With r²SCAN, we obtain for Ta2W3Al2 (space group R-3m) a density of states within about 0.2 eV of the Fermi energy of 0.600 states/eV per atom, an isotropic shear modulus μ (Hill approximation) of 44.69 GPa, an aggregate Young's modulus Y (VRH) of 125.4 GPa, an elastic stiffness constant C11 of 345.2 GPa, an elastic stiffness constant C12 of 170.1 GPa and an elastic stiffness constant C13 of 111.4 GPa.